| Formula | Method | Band offset CBM(ZnSe) − CBM(Hg0.5Zn0.5S) [eV] | Band offset VBM(Hg0.5Zn0.5S) − VBM(ZnSe) [eV] | Calculated energy gap of Hg0.5Zn0.5S [eV] | Calculated energy gap of ZnSe [eV] |
|---|---|---|---|---|---|
| HgxZn1−xS (x = 0.5)/ZnSe heterojunction (substrate: GaAs(001)) | HSE06 + SOC | 1.048 | -0.306 | 1.577 | 2.318 |